PBE+D3(BJ) run on Mg3SiGe2N6 [P31m, No. 157], P31m-ordered, unlike-pair fraction 33% (remark: doubtful: it includes the strain energy of another functional's geometry) finished: energy relative to the P31m order with 67% unlike pairs = 9.556 meV/atom
PBE+D3(BJ) run on Ga3Al3As2PSb3 [P31c, No. 159] (remark: doubtful: it includes the strain energy of another functional's geometry) finished: energy relative to the P31m order with 67% unlike pairs = 1.040 meV/atom
WC run on Na2LiGa3S3Se3 [P31c, No. 159] (remark: doubtful: it includes the strain energy of another functional's geometry) finished: energy relative to the P31m order with 67% unlike pairs = -1.328 meV/atom